Within HSE06, Ba4FePu3O12 in P-1 is found to have a theoretical band gap of 1.72 eV.
caesium lithium tungstate (CsLiWO4) in Cc was studied in HSE06, where its theoretical band gap equals 6.27 eV.
RbTl3Mn2Cl9 in P-3m1 was studied in r2SCAN+U+rVV10, where its theoretical band gap equals 0.00 eV.
Within HSE06, BaMg5As4 in P-3m1 is found to have a theoretical band gap of 1.38 eV.
LiY2OsO6 in P2_1/c was studied in HSE06, where its theoretical band gap equals 2.45 eV.
Within r²SCAN, Hf5NbZn4 in P4/mmm is found to have a theoretical band gap of 0.00 eV.
Within HSE06, Mn4O7 in P-1 is found to have a theoretical band gap of 1.14 eV.
Within r²SCAN, CaNi5Ga2 in Immm is found to have a theoretical band gap of 0.00 eV.
Within r²SCAN, LaPdCuSb2 in P4/nmm is found to have a theoretical band gap of 0.00 eV.
YMgPd4Ga2 in R-3m was studied in r²SCAN, where its theoretical band gap equals 0.00 eV.
Within r2SCAN+rVV10, Cs3HoY2Se6 in C2/m (remark: 4f levels left out) is found to have a theoretical band gap of 2.12 eV.
NbVB in I4/mmm was studied in r²SCAN, where its theoretical band gap equals 0.00 eV.